Calculated properties

Calculations on La₂FeAgC (P4/mmm) with r2SCAN yield a lanthanum electric field gradient (V_zz) of -31.4 ×10²¹ V/m², an EFG asymmetry (La) of 0.06, a modulus of the lanthanum nuclear quadrupole coupling e²Qq/h of 157 MHz, a highest NQR transition frequency for La of 33.5 MHz, an iron electric field gradient (V_zz) of -13.9 ×10²¹ V/m² and an EFG asymmetry (Fe) of 0.00. Calculations on C₄H₆O₂S₄ (P1̄) with r2SCAN+rVV10 yield a first-neighbor distance r(C–H) of 1.09 Å, a first-neighbor distance r(C–O) of 1.21 Å and a first-neighbor distance r(C–S) of 1.75 Å. With r2SCAN, we obtain for Na₃Y₂PuS₆ (C2/m) an electron band mass of 14.00 m₀. With r2SCAN+U, we obtain for Rb₂Mn₃O₄ (C2/c) a stiffness matrix element C46 of 6.4 GPa. Calculations on (H₃O)Cr(H₅O₂)F₅·2H₂O (Pc) with r2SCAN+U+rVV10 yield a conduction-band density-of-states effective mass of 7.0 m₀, a N_c at 300 K of 4.7e+20 cm⁻³, a gap to the next-higher conduction band in the same spin channel of 0.00 eV, a valence band DOS mass of 24 m₀, a N_v at 300 K of 3e+21 cm⁻³ and a splitting between the top valence band and the next same-spin band of 0.00 eV. With r2SCAN, we obtain for CaInIrO₆ (P3̄1c) a number of 2p electrons per oxygen atom in filled states of 4.9 and an occupied O 2p band center relative to the Fermi level of -2.76 eV. Calculations on NbIr6Al5 (Immm) with r2SCAN yield a first-neighbor distance r(Ir–Al) of 2.60 Å and a first-neighbor distance r(Nb–Ir) of 2.67 Å. With r2SCAN+rVV10, we obtain for Fr₂LiTaTe₄ (Fddd) a calculated minimum direct band gap of 1.61 eV, a calculated band gap with SOC of 1.54 eV and a calculated direct band gap with SOC of 1.58 eV.